gaseous AsCl2(OiPr), name: dichloro(isopropoxy)arsine | PBE0-D3(BJ)//ωB97X-D3(BJ) (remark: not checked against measurements; the ion is at best metastable) | IE_ad 9.58 eV